{"compound": "Au2SiSe2S", "space_group": "Cmc2_1", "method": "PBEsol+D3(BJ)", "remark": "doubtful: it includes the strain energy of another functional's geometry", "E_f [eV per atom]": -0.10}
{"compound": "GaIn2Mg3Ca3", "space_group": "P-62m", "method": "GGA-PBEsol", "remark": "without LO-TO splitting", "highest-frequency Γ mode without LO–TO splitting [1/cm]": 214}